DFT results

When a vanadium-on-tellurium substitution (site 1 of 3) in α-As2Te3 (space group No. 12) (8.33% V) is calculated with rVV10 (remark: doubtful: the moment doesn't fit the electron count, so bands are partly filled on this k-mesh), the net spin moment of the cell is 2.271 μB and the largest spin moment on one atom is 1.987 μB.